Calculated properties

When a regular O atom near the interface of SiO2 on Si(110) (0.7 Å into the amorphous SiO2 from interface 1, total charge +1, reaction: H in a bond of the channel → H on the interface's O) is calculated with r2SCAN + harmonic transition-state theory (remark: one path at one site in one model; only H's modes are counted; no tunnelling; not checked against measurements), the kinetic isotope effect on the reverse rate, hydrogen over deuterium (at 125 °C) is 4.6 and the kinetic isotope effect on the reverse rate, hydrogen over deuterium (at 400 °C) is 2.5.